Calculated properties

r2SCAN+rVV10 predicts that the reaction Ta(NtBu)(NMe2)3 → Ta(NtBu)(NMe2)2* + NMe2* (Ta(NtBu)(NMe2)3 = (tert-butylimido)tris(dimethylamido)tantalum) at a full inhibitor layer of butanethiol (bound by BuSH → C4H9S* + ½ H2; 6.1 per nm²), less one molecule per cell, on clean Cu(111) (1.48 nm² supercell) (remark: not checked against measurements; a product has no bond to the surface, and might desorb; a surface atom is drawn up, over an unknown barrier; includes a rearrangement of the surface; the inhibitors move aside, over an unknown barrier) has a reaction energy to the adsorbed products, relative to the separated reactants of 1.82 eV.
r2SCAN+rVV10 predicts that the reaction [C2F3O2]* + HfCp(NMe2)3 → NMe2* + [C2F3O2]Hf(C5H5)(NMe2)2 (HfCp(NMe2)3 = (cyclopentadienyl)tris(dimethylamido)hafnium) at a full inhibitor layer of CF3COOH (bound by CF3COOH + OH* → C2O2F3* + H2O; 3.4 per nm²) on amorphous SiO2 with 4.1 OH per nm² (1.45 nm² cell) (remark: not checked against measurements; one patch of a glass that a learned potential made; the slab has a lower form) has a reaction energy to the adsorbed products, relative to the separated reactants of -1.28 eV.
transition-state theory on rev-vdW-DF2//r2SCAN+rVV10 gives the reaction Hf(MeCp)2Me(OMe) → C14H19HfO* + H* (by C-H scission; Hf(MeCp)2Me(OMe) = methoxo(methyl)bis(methylcyclopentadienyl)hafnium) on clean Ru(0001) (at a gas pressure of 10 Pa, in a 1.01 nm² simulation cell) (remark: this method missed its lab check on sticking probabilities; crowded by its periodic images; other bonds change too; the adsorbed molecule has a nearly broken bond) a log10 of the net rate per site in s⁻¹ at 150 °C, for this reaction in the absence of competing ones of 4.1, a log10 of the net rate per site in s⁻¹ at 250 °C, for this reaction in the absence of competing ones of 4.1, a log10 of the net rate per site in s⁻¹ at 350 °C, for this reaction in the absence of competing ones of 4.0 and a log10 of the net rate per site in s⁻¹ at 450 °C, for this reaction in the absence of competing ones of 4.0.
transition-state theory on rev-vdW-DF2//r2SCAN+rVV10 gives tetrakis(dimethylamido)hafnium adsorbed on a full inhibitor layer of FC6H4NH2 (bound by FC6H4NH2 + OH* → C6H5NF* + H2O; 3.3 per nm²) on amorphous HfO2 with 6.7 OH per nm² (1.19 nm² cell, gas at 10 Pa) (remark: not checked against measurements; one patch of a glass that a learned potential made; with estimated vibrations) a log10 of the equilibrium fractional coverage of the molecular (non-dissociated) precursor state at 250 °C, ignoring its reactions of -8.9.
r2SCAN+rVV10 predicts that the reaction C2H5S* → C2H5* + S* at a full inhibitor layer of diethyl sulfide (bound by Et2S → C2H5S* + C2H5*; 2.2 per nm²) on clean TiN(100) (1.78 nm² supercell) (remark: this method missed its lab check on layers' densities and losses; the reference surface relaxed to a lower form) has an activation energy of 1.59 eV.
r2SCAN+rVV10 gives the reaction Hf(NMe2)4 → C8H23HfN4* + H* (by C-H scission; Hf(NMe2)4 = tetrakis(dimethylamido)hafnium) at a full inhibitor layer of (tert-butyl)(dimethylamino)dimethylsilane (bound by SiMe2(tBu)(NMe2) → SiC8H20N* + ½ H2; 2.0 per nm²) on clean W(110) (1.48 nm² supercell) (remark: the inhibitors move aside, over an unknown barrier) a C–H distance between the reacting atoms in the transition state of 1.75 angstrom, a H–W distance between the reacting atoms in the transition state of 1.89 angstrom and a C–W distance between the reacting atoms in the transition state of 2.93 angstrom.
transition-state theory on rev-vdW-DF2//r2SCAN+rVV10 (no better than guessing on published processes) predicts that the initial uptake of tris(acetylacetonato)ruthenium with no inhibitor on bare Ru(0001) versus amorphous Ta2O5 with 4.7 OH per nm² (precursor at 10 Pa) (remark: this method missed its lab check on sticking probabilities; first steps on ideal surfaces, not a film's selectivity; one patch of a glass that a learned potential made; the limits are for a further step that takes 1 s or no time; the slab has a lower form; this approach missed its lab check on selectivity; uptake on Ru(0001) may be too high) has a lower limit of log_10[R_uptake(Ru(0001))/R_uptake(Ta2O5)] at 150 °C of 0.0 and an upper limit of log10(R_Ru(0001)/R_Ta2O5) for uptake at 150 °C of 8.6.
rev-vdW-DF2//r2SCAN+rVV10 gives the reaction N-H* + Mn(EtCp)2 → N-Mn(EtCp)* + EtCpH (Mn(EtCp)2 = bis(ethylcyclopentadienyl)manganese) on amorphous Si3N4 surface with 4.3 NH2 nm⁻² and 4.3 NH nm⁻² (1.16 nm² supercell) (remark: r2SCAN+rVV10 missed its lab check on barriers; its edge-sharing tetrahedra may be unusually reactive; one patch of a glass that a learned potential made; the gas's spin state is unsure; the slab has a lower form) an ETS relative to the separated reactants of -0.36 eV.
optB88-vdW//r2SCAN+rVV10 predicts that H2O adsorbed on a full inhibitor layer of ethanol (bound by EtOH → C2H5O* + H*; 5.1 per nm²) on clean C54-TiSi2(001) surface (1.57 nm² supercell) (remark: r2SCAN+rVV10 missed its lab check on layers' densities and losses; the reference surface relaxed to a lower form; the slab has a lower form) has a molecular E_ads, negative for exothermic adsorption of -0.43 eV.
rev-vdW-DF2//r2SCAN+rVV10 gives the reaction MoF6 → MoF5* + F* at a full inhibitor layer of ethanol (bound by EtOH + OH* → C2H5O* + H2O; 5.4 per nm²), less one molecule per cell, on amorphous Al2O3 with 7.2 OH per nm² (1.11 nm² cell) (remark: not checked against measurements; one patch of a glass that a learned potential made; the inhibitors move aside, over an unknown barrier; the slab has a lower form) a ΔE‡ shift of the TS level by the inhibitor (inhibited − uninhibited, best site on each) of 1.23 eV.
rev-vdW-DF2//r2SCAN+rVV10 predicts that the reaction Mo(C6H6)* + H2 → Mo(H2)* + C6H6 (with further changes of bonds, with the co-reactant's H-H bond parted) on Si(100)-(2×1), with one H on each dimer atom, carrying the product of Mo(C6H6)2 → Mo(C6H6)* + C6H6 (1.18 nm² supercell) (remark: not checked against measurements; other bonds change too; the precursor's own reaction is doubtful; the reference surface isn't in its lowest form; the reference surface relaxed to a lower form) has an E(separated products) − E(separated reactants) of 1.53 eV.
rev-vdW-DF2//r2SCAN+rVV10 gives the reaction O-H* + Ru(C6H6)(chd) → O-Ru(chd)(C6H6·H)* (Ru(C6H6)(chd) = (benzene)(1,3-cyclohexadiene)ruthenium) on hydroxylated (-111) surface of monoclinic ZrO2, with 4.5 bridging OH groups per nm² (1.33 nm² supercell) (remark: r2SCAN+rVV10 missed its lab check on barriers; a higher saddle may lie on the way; a lower path may exist) an activation energy Ea referenced to the adsorbed state of 2.17 eV and an ETS relative to the separated reactants of 1.39 eV.